Calculated properties

crystal & space group & system & theory & remark & result \\
\hline
bare Ta(110) & - & C atom (in C2H4; bonded to 2 H and C, and to 2 Ta of the surface; one of 2 alike) of the adsorbed product of the step Et* → CH2=CH2* + H* (earlier: Et is adsorbed alone), coverage 0.81 per nm² & RPBE ΔSCF on r²SCAN+rVV10 geometries & the product may have lower forms & E$_B$(C 1s) (E$_F$ = 0, calibrated to one experimental line) 284.15 eV \\
4H-SiC (P63mc) with In on 1.56% of the Si sites (7.6×10²⁰ cm⁻³) & - & periodic array of neutral dopants, site beside 4 C (hexagonal), at the undoped r2SCAN lattice, site symmetry 3m & r2SCAN & not checked against measurements; another form is close in energy, and other methods may prefer it & mean normal strain (ε$_{xx}$ + ε$_{yy}$ + ε$_{zz}$)/3 on freeing the cell 0.264 %; lattice strain parallel to c on releasing the cell constraint 0.323 %; stress-free strain perpendicular to c 0.234 %; doping-induced linear strain coefficient β (ε = βN) 3.49 Å³; calculated strain-induced band-gap shift (dopant lattice strain only) -0.004 eV \\
TiSi & Pnma, orthorhombic & (001) surface, FeB-type structure, axes b < c < a, 20.0 Å slab, relaxed in the 1×1 cell, cut between atomic planes 1.28 Å apart, with Ti outermost on both sides, for the Si atom 0.92 Å below the outermost atom & r2SCAN & - & out-of-plane displacement Δz from the bulk site (positive outward) 0.15 angstrom; lateral displacement relative to the bulk-terminated position 0.04 angstrom; Bader charge -0.98 e; closest Si–Si separation 2.462 angstrom \\
surface reaction RuF5(ads) + H(ads) → RuF4(ads) + HF(ads) on Ru(0001) bearing 11.8 preadsorbed H per nm² & - & supercell area of 1.02 nm² & rev-vdW-DF2 & this method missed its lab check on clean surfaces' barriers; only an estimate, as no saddle converged; the clean surface's value is doubtful & change in transition-state energy from the clean surface, with both energies relative to the gas 1.52 eV \\
4H-SiC & - & pair made of O at the C position and S at the C position, in its lowest form at each charge & r2SCAN & its two charges lie on unlike sites or axes; not checked against measurements & (+/0) donor level above the valence band 2.53 eV; rate of change with pressure of E$_T$ − E$_V$ for the (+1/0) level 19 meV/GPa; linear pressure coefficient of E$_{CBM}$ − ε(+1/0) -17 meV/GPa \\
AlClF$_2$ on Al-terminated NiAl(100) & - & - & optB88-vdW//rev-vdW-DF2 & the same calculation in rev-vdW-DF2 missed its lab check & adsorption energy, with more negative values meaning stronger binding -2.80 eV; formation energy (reference phases: Al(s), HCl(g), HF(g), H$_2$(g)) -6.61 eV \\
amorphous multicomponent oxide with In, Ga and Zn cations in a mole ratio of 1:4:1 & - & In atom (with a share of the trapped electrons; neighbours O at 2.14, 2.21 and 2.22 Å; nearest metal In at 2.86 Å; 5.94 Å from the defect) at interstitial H (charge -1; as a hydroxyl; nearest metals Ga at 2.4 Å, Ga at 2.5 Å, Ga at 2.6 Å, Ga at 3.0 Å and In at 3.1 Å) & HSE06 ΔSCF on r²SCAN geometries & not checked against measurements; a learned potential made the glass; metals trap two of the electrons, and in HSE06 such forms are almost never as stable as charge +1; without the cell's charged background, about 0.2 eV higher per unit of positive charge & indium 3d core-level binding energy minus its mean value in the film without defects -0.19 eV \\
gaseous HNiPr2 & - & name: diisopropylamine & binary-encounter-Bethe (BEB) theory on G0W0 levels//ωB97X-D3(BJ) & not checked against measurements & electron-impact ionization rate constant (Maxwellian EEDF, T$_e$ = 2 eV) 4.2e-16 m³/s; electron-impact ionization rate constant (Maxwellian EEDF, T$_e$ = 3 eV) 3.6e-15 m³/s; electron-impact ionization rate constant (Maxwellian EEDF, T$_e$ = 5 eV) 2.5e-14 m³/s; electron-impact ionization rate constant (Maxwellian EEDF, T$_e$ = 10 eV) 1.4e-13 m³/s \\
gaseous PH(NH2) & - & name: amidohydridophosphorus & binary-encounter-Bethe (BEB) theory on G0W0 levels//ωB97X-D3(BJ) & not checked against measurements; a structure keeps a stray imaginary mode & electron-impact ionization rate constant (Maxwellian EEDF, T$_e$ = 2 eV) 4.9e-16 m³/s; electron-impact ionization rate constant (Maxwellian EEDF, T$_e$ = 3 eV) 2.8e-15 m³/s; electron-impact ionization rate constant (Maxwellian EEDF, T$_e$ = 5 eV) 1.4e-14 m³/s; electron-impact ionization rate constant (Maxwellian EEDF, T$_e$ = 10 eV) 6e-14 m³/s \\
low quartz (SiO$_2$) & - & pair made of a missing O atom and a missing O atom, net spin 1 μB at charge +1 and 0 μB at charge 0, in a metastable form at charge 0 & DD-r²SCAN & one charge is never the lowest (negative U); such barriers missed their lab check, and real ones can be far lower & classical barrier for electron capture at charge state +1 (configuration-coordinate diagram) 1.05 eV; Marcus activation energy for electron capture by the defect in charge state +1 0.79 eV \\
S_O near the a-HfO$_2$/monolayer WS$_2$ interface & - & 0.7 Å into the amorphous HfO2 from interface 1, at a site bonded to 2 Hf & HISS & one site in one model; a metastable level in HSE06; not converged with the cell's size; the same calculation in HSE06 missed its lab check & thermodynamic charge transition level ε(+2/+1) relative to the valence band maximum of monolayer WS$_2$ 1.26 eV \\
RuTi & Pm$\bar{3}$m, cubic & Sc diffusion by exchange with a vacancy, starting from Sc on Ru's site and a vacancy of Ru, whose lowest pair has Sc moved to Ti's site, rich limits set by the pure elements or spontaneous vacancies, ignoring other compounds & r2SCAN & this method missed its lab check; a structure wasn't relaxed in its final electronic state; may not be converged with the cell's size; an upper bound; diffusion in real samples may be far faster & Ru-rich activation energy for diffusion via equilibrium vacancies 6.61 eV; Ti-rich activation energy for diffusion via equilibrium vacancies 4.92 eV \\